According to r²SCAN shifted to the HSE06 gap, monoclinic NaZrVO5 (space group C2/c) has a direct absorption onset at α = 1 μm⁻¹ of 4.32 eV, a calculated absorption edge offset above E_g of 0.24 eV, a direct absorption onset at α = 10 μm⁻¹ of 4.75 eV, an α_direct at λ = 589 nm of 0.00 per μm and an ideal solar cell efficiency η (thickness L = 0.5 μm, direct absorption) of 0.0 %.
According to r²SCAN+rVV10 shifted to the HSE06 gap, triclinic C13H20ClN3O2 (space group P-1) has a direct absorption onset at α = 1 μm⁻¹ of 4.00 eV, a calculated absorption edge offset above E_g of 0.03 eV, a direct absorption onset at α = 10 μm⁻¹ of 4.00 eV, an α_direct at λ = 589 nm of 0.00 per μm and an ideal solar cell efficiency η (thickness L = 0.5 μm, direct absorption) of 0.0 %.
At the r²SCAN+U shifted to the HSE06 gap level, tetragonal LiCoRhF6 (space group P4_2nm) shows a direct absorption onset at α = 1 μm⁻¹ of 4.09 eV, a calculated absorption edge offset above E_g of 0.13 eV, a direct absorption onset at α = 10 μm⁻¹ of 4.67 eV, an α_direct at λ = 589 nm of 0.00 per μm and an ideal solar cell efficiency η (thickness L = 0.5 μm, direct absorption) of 0.0 %.
At the r²SCAN+rVV10 shifted to the HSE06 gap level, rhombohedral CsNpCl6 (space group R-3m) shows a direct absorption onset at α = 1 μm⁻¹ of 2.80 eV, a calculated absorption edge offset above E_g of 0.14 eV, a direct absorption onset at α = 10 μm⁻¹ of 3.70 eV, an α_direct at λ = 589 nm of 0.00 per μm and an ideal solar cell efficiency η (thickness L = 0.5 μm, direct absorption) of 3.4 %.
At the r²SCAN shifted to the HSE06 gap level, hexagonal RbZnBe3F9 (space group P-6c2) shows a direct absorption onset at α = 1 μm⁻¹ of 9.75 eV, a calculated absorption edge offset above E_g of 0.94 eV, a direct absorption onset at α = 10 μm⁻¹ of 10.47 eV, an α_direct at λ = 589 nm of 0.00 per μm and an ideal solar cell efficiency η (thickness L = 0.5 μm, direct absorption) of 0.0 %.
At the r²SCAN+U shifted to the HSE06 gap level, rhombohedral AcCr3(BO3)4 (space group R32) shows a direct absorption onset at α = 1 μm⁻¹ of 5.03 eV, a calculated absorption edge offset above E_g of 0.15 eV, a direct absorption onset at α = 10 μm⁻¹ of 5.39 eV, an α_direct at λ = 589 nm of 0.00 per μm and an ideal solar cell efficiency η (thickness L = 0.5 μm, direct absorption) of 0.0 %.
At the r²SCAN shifted to the HSE06 gap level, monoclinic NaTiF5 (space group C2/c) shows a direct absorption onset at α = 1 μm⁻¹ of 6.86 eV, a calculated absorption edge offset above E_g of 0.55 eV, a direct absorption onset at α = 10 μm⁻¹ of 7.06 eV, an α_direct at λ = 589 nm of 0.00 per μm and an ideal solar cell efficiency η (thickness L = 0.5 μm, direct absorption) of 0.0 %.
At the r²SCAN+rVV10 shifted to the HSE06 gap level, monoclinic C8H6CaO5 (space group P2_1/c) shows a direct absorption onset at α = 1 μm⁻¹ of 4.87 eV, a calculated absorption edge offset above E_g of 0.03 eV, a direct absorption onset at α = 10 μm⁻¹ of 4.87 eV, an α_direct at λ = 589 nm of 0.00 per μm and an ideal solar cell efficiency η (thickness L = 0.5 μm, direct absorption) of 0.0 %.
According to r²SCAN shifted to the HSE06 gap + spin-orbit coupling, rhombohedral Bi2ZnZrO6 (space group R3) has a direct absorption onset at α = 1 μm⁻¹ of 3.95 eV, a calculated absorption edge offset above E_g of 0.13 eV, a direct absorption onset at α = 10 μm⁻¹ of 3.99 eV, an α_direct at λ = 589 nm of 0.00 per μm and an ideal solar cell efficiency η (thickness L = 0.5 μm, direct absorption) of 0.0 %.
At the r²SCAN+rVV10 shifted to the HSE06 gap level, triclinic C20H15FN2O2 (space group P-1) shows a direct absorption onset at α = 1 μm⁻¹ of 3.68 eV, a calculated absorption edge offset above E_g of 0.03 eV, a direct absorption onset at α = 10 μm⁻¹ of 3.99 eV, an α_direct at λ = 589 nm of 0.00 per μm and an ideal solar cell efficiency η (thickness L = 0.5 μm, direct absorption) of 0.6 %.
According to r²SCAN shifted to the HSE06 gap, triclinic TlPb2AlF8 (space group P-1) has a direct absorption onset at α = 1 μm⁻¹ of 5.43 eV, a calculated absorption edge offset above E_g of 0.10 eV, a direct absorption onset at α = 10 μm⁻¹ of 5.53 eV, an α_direct at λ = 589 nm of 0.00 per μm and an ideal solar cell efficiency η (thickness L = 0.5 μm, direct absorption) of 0.0 %.
According to r²SCAN shifted to the HSE06 gap, Sn3B3O7F (space group Pna21) has a direct absorption onset at α = 1 μm⁻¹ of 4.20 eV, a calculated absorption edge offset above E_g of 0.15 eV, a direct absorption onset at α = 10 μm⁻¹ of 4.47 eV, an α_direct at λ = 589 nm of 0.00 per μm and an ideal solar cell efficiency η (thickness L = 0.5 μm, direct absorption) of 0.0 %.
According to r²SCAN+U shifted to the HSE06 gap, orthorhombic RbVOF3 (space group Pbam) has a direct absorption onset at α = 1 μm⁻¹ of 4.40 eV, a calculated absorption edge offset above E_g of 0.00 eV, a direct absorption onset at α = 10 μm⁻¹ of 5.77 eV, an α_direct at λ = 589 nm of 0.00 per μm and an ideal solar cell efficiency η (thickness L = 0.5 μm, direct absorption) of 0.0 %.
According to r²SCAN+U shifted to the HSE06 gap, monoclinic AgCoF5 (space group C2/c) has a direct absorption onset at α = 1 μm⁻¹ of 2.97 eV, a calculated absorption edge offset above E_g of 0.13 eV, a direct absorption onset at α = 10 μm⁻¹ of 3.63 eV, an α_direct at λ = 589 nm of 0.00 per μm and an ideal solar cell efficiency η (thickness L = 0.5 μm, direct absorption) of 4.7 %.
At the r²SCAN shifted to the HSE06 gap level, tetragonal CaBe2N2 (space group I4/mcm) shows a direct absorption onset at α = 1 μm⁻¹ of 4.50 eV, a calculated absorption edge offset above E_g of 0.82 eV, a direct absorption onset at α = 10 μm⁻¹ of 4.59 eV, an α_direct at λ = 589 nm of 0.00 per μm and an ideal solar cell efficiency η (thickness L = 0.5 μm, direct absorption) of 0.0 %.
According to r²SCAN shifted to the HSE06 gap, orthorhombic LiAgMgF4 (space group Imma) has a direct absorption onset at α = 1 μm⁻¹ of 4.94 eV, a calculated absorption edge offset above E_g of 0.69 eV, a direct absorption onset at α = 10 μm⁻¹ of 7.58 eV, an α_direct at λ = 589 nm of 0.00 per μm and an ideal solar cell efficiency η (thickness L = 0.5 μm, direct absorption) of 0.0 %.
At the r²SCAN+U shifted to the HSE06 gap level, monoclinic K2LaCeO4 (space group P2/m) shows a direct absorption onset at α = 1 μm⁻¹ of 2.96 eV, a calculated absorption edge offset above E_g of 0.17 eV, a direct absorption onset at α = 10 μm⁻¹ of 6.09 eV, an α_direct at λ = 589 nm of 0.00 per μm and an ideal solar cell efficiency η (thickness L = 0.5 μm, direct absorption) of 4.8 %.
According to r²SCAN shifted to the HSE06 gap + spin-orbit coupling, monoclinic PbP2O6 (space group P2_1/c) has a direct absorption onset at α = 1 μm⁻¹ of 5.60 eV, a calculated absorption edge offset above E_g of 0.14 eV, a direct absorption onset at α = 10 μm⁻¹ of 5.84 eV, an α_direct at λ = 589 nm of 0.00 per μm and an ideal solar cell efficiency η (thickness L = 0.5 μm, direct absorption) of 0.0 %.
At the r²SCAN+U shifted to the HSE06 gap level, tetragonal Rb2NaNiF6 (space group I4/mmm) shows a direct absorption onset at α = 1 μm⁻¹ of 3.12 eV, a calculated absorption edge offset above E_g of 0.33 eV, a direct absorption onset at α = 10 μm⁻¹ of 4.57 eV, an α_direct at λ = 589 nm of 0.00 per μm and an ideal solar cell efficiency η (thickness L = 0.5 μm, direct absorption) of 2.8 %.
At the r²SCAN+U shifted to the HSE06 gap level, CsPbCrF6 (space group Imma) shows a direct absorption onset at α = 1 μm⁻¹ of 5.88 eV, a calculated absorption edge offset above E_g of 1.06 eV, a direct absorption onset at α = 10 μm⁻¹ of 6.88 eV, an α_direct at λ = 589 nm of 0.00 per μm and an ideal solar cell efficiency η (thickness L = 0.5 μm, direct absorption) of 0.0 %.
According to r²SCAN+rVV10 shifted to the HSE06 gap, RbC4O3SF9 (space group P21/c) has a direct absorption onset at α = 1 μm⁻¹ of 7.90 eV, a calculated absorption edge offset above E_g of 0.32 eV, a direct absorption onset at α = 10 μm⁻¹ of 8.21 eV, an α_direct at λ = 589 nm of 0.00 per μm and an ideal solar cell efficiency η (thickness L = 0.5 μm, direct absorption) of 0.0 %.
According to r²SCAN+U shifted to the HSE06 gap, monoclinic HgMn4Cl8 (space group C2/m) has a direct absorption onset at α = 1 μm⁻¹ of 3.10 eV, a calculated absorption edge offset above E_g of 0.26 eV, a direct absorption onset at α = 10 μm⁻¹ of 4.16 eV, an α_direct at λ = 589 nm of 0.00 per μm and an ideal solar cell efficiency η (thickness L = 0.5 μm, direct absorption) of 2.0 %.
According to r²SCAN+rVV10 shifted to the HSE06 gap, orthorhombic Cs3Cd2Br3Cl4 (space group Immm) has a direct absorption onset at α = 1 μm⁻¹ of 3.51 eV, a calculated absorption edge offset above E_g of 0.43 eV, a direct absorption onset at α = 10 μm⁻¹ of 5.34 eV, an α_direct at λ = 589 nm of 0.00 per μm and an ideal solar cell efficiency η (thickness L = 0.5 μm, direct absorption) of 1.0 %.
According to r²SCAN shifted to the HSE06 gap, Na2(SH)(SeH) (space group Pmc21) has a direct absorption onset at α = 1 μm⁻¹ of 4.03 eV, a calculated absorption edge offset above E_g of 0.23 eV, a direct absorption onset at α = 10 μm⁻¹ of 5.58 eV, an α_direct at λ = 589 nm of 0.00 per μm and an ideal solar cell efficiency η (thickness L = 0.5 μm, direct absorption) of 0.0 %.
At the r²SCAN+U shifted to the HSE06 gap level, trigonal Ba2YCr2F11 (space group P3_2) shows a direct absorption onset at α = 1 μm⁻¹ of 4.28 eV, a calculated absorption edge offset above E_g of 0.01 eV, a direct absorption onset at α = 10 μm⁻¹ of 9.07 eV, an α_direct at λ = 589 nm of 0.00 per μm and an ideal solar cell efficiency η (thickness L = 0.5 μm, direct absorption) of 0.0 %.
According to r²SCAN+U shifted to the HSE06 gap, orthorhombic VP3O9 (space group P2_12_12_1) has a direct absorption onset at α = 1 μm⁻¹ of 3.54 eV, a calculated absorption edge offset above E_g of 0.13 eV, a direct absorption onset at α = 10 μm⁻¹ of 5.61 eV, an α_direct at λ = 589 nm of 0.00 per μm and an ideal solar cell efficiency η (thickness L = 0.5 μm, direct absorption) of 0.9 %.
According to r²SCAN+U shifted to the HSE06 gap, tetragonal ZnNiFeF6 (space group P4_2nm) has a direct absorption onset at α = 1 μm⁻¹ of 5.38 eV, a calculated absorption edge offset above E_g of 2.17 eV, a direct absorption onset at α = 10 μm⁻¹ of 6.89 eV, an α_direct at λ = 589 nm of 0.00 per μm and an ideal solar cell efficiency η (thickness L = 0.5 μm, direct absorption) of 0.0 %.
At the r²SCAN+U shifted to the HSE06 gap level, monoclinic SrMgCo2F8 (space group P2/m) shows a direct absorption onset at α = 1 μm⁻¹ of 5.30 eV, a calculated absorption edge offset above E_g of 0.11 eV, a direct absorption onset at α = 10 μm⁻¹ of 7.37 eV, an α_direct at λ = 589 nm of 0.00 per μm and an ideal solar cell efficiency η (thickness L = 0.5 μm, direct absorption) of 0.0 %.
At the r²SCAN+rVV10 shifted to the HSE06 gap level, monoclinic C4H8BF4LiO (space group P2_1/c) shows a direct absorption onset at α = 1 μm⁻¹ of 8.10 eV, a calculated absorption edge offset above E_g of 0.54 eV, a direct absorption onset at α = 10 μm⁻¹ of 9.82 eV, an α_direct at λ = 589 nm of 0.00 per μm and an ideal solar cell efficiency η (thickness L = 0.5 μm, direct absorption) of 0.0 %.
According to r²SCAN shifted to the HSE06 gap + spin-orbit coupling, monoclinic PbMgBr4 (space group P2/m) has a direct absorption onset at α = 1 μm⁻¹ of 3.71 eV, a calculated absorption edge offset above E_g of 0.45 eV, a direct absorption onset at α = 10 μm⁻¹ of 3.82 eV, an α_direct at λ = 589 nm of 0.00 per μm and an ideal solar cell efficiency η (thickness L = 0.5 μm, direct absorption) of 0.4 %.
According to r²SCAN shifted to the HSE06 gap, Li3AlF6 (space group C2/c) has a direct absorption onset at α = 1 μm⁻¹ of 10.66 eV, a calculated absorption edge offset above E_g of 0.21 eV, a direct absorption onset at α = 10 μm⁻¹ of 11.13 eV, an α_direct at λ = 589 nm of 0.00 per μm and an ideal solar cell efficiency η (thickness L = 0.5 μm, direct absorption) of 0.0 %.
At the r²SCAN+U shifted to the HSE06 gap level, rhombohedral MnTi(BO3)2 (space group R-3) shows a direct absorption onset at α = 1 μm⁻¹ of 3.39 eV, a calculated absorption edge offset above E_g of 0.03 eV, a direct absorption onset at α = 10 μm⁻¹ of 3.51 eV, an α_direct at λ = 589 nm of 0.00 per μm and an ideal solar cell efficiency η (thickness L = 0.5 μm, direct absorption) of 1.7 %.